Task: estimate the r2SCAN result for indium gallium aluminum oxide (InGa2AlO6) in P21/m, no. 11.
Answer: E_f -2.3 eV/atom

Q: What does r2SCAN+rVV10 give for montroydite (HgO)?
A: The E_f is -0.4 eV/atom.
In experiments on HgO (Pnma), the formation enthalpy is -90.7 kJ/mol, or -0.47 eV/atom (298.15 K, red form).

Q: What does r2SCAN give for Na2MgPd2 in I4/mmm?
A: The E_f is -0.3 eV/atom.

Q: What does r2SCAN give for Li15Al16O32 in R-3m?
A: The E_f is -2.9 eV/atom.

Task: estimate the r2SCAN+rVV10 result for Mg3NSb in Pm-3m, no. 221.
Answer: E_f -0.8 eV/atom

Task: estimate the r2SCAN result for intermetallic TaPt4Zn3 in P4/mmm, no. 123.
Answer: E_f -0.7 eV/atom

Q: What does HSE06 give for AsInO6Si in P312, no. 149?
A: The E_f is -1.9 eV/atom.

Task: estimate the r2SCAN+rVV10 result for Li4Na2S8SbV in P-42m, no. 111.
Answer: E_f -1.1 eV/atom

Q: What does r2SCAN give for titanium arsenide (TiAs) in Fm-3m, no. 225?
A: The E_f is -1.0 eV/atom.
Measurements on TiAs (P63/mmc) find a formation enthalpy of -35.8 kcal/mol (298 K).

Q: What does HSE06 give for CuV2O6 in P-1?
A: The E_f is -2.0 eV/atom.

Task: estimate the r2SCAN result for radium silver tin sulfide (RaAg2SnS4) in I222, no. 23.
Answer: E_f -0.9 eV/atom

Q: What does PBEsol give for BaAc6Sb4Te2Se in I4/mmm?
A: The E_f is -1.4 eV/atom.

Q: What does r2SCAN give for intermetallic Ti4Mo3Co in R-3m, no. 166?
A: The E_f is -0.1 eV/atom.

Q: What does r2SCAN give for PtTi7O16 in P-42m?
A: The E_f is -2.9 eV/atom.

Q: What does r2SCAN+rVV10 give for Hf3GeN2 in P63/mmc?
A: The E_f is -1.5 eV/atom.

Q: What does r2SCAN+U give for strontium copper tungsten oxide (SrCu7W8O32) in C2, no. 5?
A: The E_f is -1.8 eV/atom.

Task: estimate the r2SCAN result for UTaC2 in P63/mmc.
Answer: E_f -0.6 eV/atom

Task: estimate the r2SCANh result for Ba31KN32PTi7 in P1, no. 1.
Answer: E_f -1.0 eV/atom

Q: What does r2SCAN give for KTiTaO5 in Pnma?
A: The E_f is -3.0 eV/atom.

Q: What does r2SCAN+rVV10 give for BiF6O2V in Amm2, no. 38?
A: The E_f is -2.3 eV/atom.

Task: estimate the r2SCAN result for Ba3O8 in Pmmm, no. 47.
Answer: E_f -1.7 eV/atom

Q: What does r2SCAN+rVV10 give for GaC2H6TeBr in P1, no. 1?
A: The E_f is -0.3 eV/atom.

Task: estimate the r2SCAN+rVV10 result for CsTh2Sb3 in P21/m.
Answer: E_f -0.9 eV/atom

Task: estimate the HSE06 result for calcium beryllium selenide (CaBe11Se12) in R-3c, no. 167.
Answer: E_f -0.6 eV/atom